DFT results

Crystal & System & Method & Remark & Core-level Mo 3d5/2 binding energy (from the Fermi level, calibrated to one measured line) [eV] & Core-level Mo 3d5/2 binding-energy shift (relative to the substrate's own line) [eV] & Initial-state part of the Mo 3d5/2 shift (relative to the substrate's own line) [eV] & Final-state (screening) part of the Mo 3d5/2 shift (relative to the substrate's own line) [eV] \\
\hline
uncovered (110) face of molybdenum & surface Mo atom (bonded to 10 Mo, and to Zn of the adsorbate; level with the adsorbate-free surface's top heavy atom; one of 3 alike) beside intact adsorbed ZnEt2, surface coverage 0.89 nm⁻² & r²SCAN ΔSCF on r²SCAN+rVV10 geometries & its lab check passed, but had no case like this; at best metastable, as a reacted form is lower & 227.70 & -0.20 & -0.08 & -0.12 \\